Simulation summary

[r2SCAN meta-GGA] Ge3Mn2PtSc3 [Amm2]: magnitude of the Mn spin magnetic moment with spin-orbit coupling = 3.59 μB
[r2SCAN+U] CrO6W2 [P3]: magnitude of the Cr spin magnetic moment with spin-orbit coupling = 2.49 μB, total ms (with SOC) = 5.93 μB per formula unit